Simulation summary

Sc<sub>4</sub>Ge<sub>3</sub> (I-43d); HSE06; HSE06 BTE mean free path Λ<sub>50</sub> at 50% thermal conductivity accumulation at room temperature 31.0 nm; fractional four-phonon scattering rate Γ<sub>4</sub>/Γ<sub>tot</sub> of heat-carrying phonons at room temperature from the HSE06 Boltzmann transport equation (BTE) 4.7 %